Calculated properties

One impact of a neutral 35 eV Ar atom on fluorinated (-111) surface of monoclinic HfO2 with 18.3 fluorine atoms per square nanometer (incident along the normal, aimed at a point 0.1 Å from the highest atom, which is F, on a line that passes 0.08 Å from F 1.8 Å above the top and 0.69 Å from Hf at the top, slab at 0 K) was studied in r2SCAN molecular dynamics (remark: not checked against measurements; the total energy wasn't well conserved; one trajectory, not a mean), where its kinetic energy of the reflected argon atom equals 0.22 eV, its energy ratio E_1/E_0 of the scattered Ar projectile equals 0.6 % and its kinetic energy of the F ejected from the front equals 4.42 eV.